crystal	system	functional	remark	electron affinity (EA) [eV]
Bi2MnS2Te2	2D slab	HSE06	doubtful	3.68
HfS2Se2Zr	2D slab, both in-plane lattice constants changed by +2%	GGA-PBE	doubtful	5.09
Ge2SSe	2D slab	r²SCAN	-	3.10
CdSe	2D slab	HSEsol	doubtful	3.88
GaS	2D slab	GGA-PBE	-	4.04
Ba3O4Sn	2D slab	LAK	doubtful	3.28
PtSe2	2D slab	r²SCAN	-	4.39
PtSSe	2D slab	PBE+rVV10L	-	4.49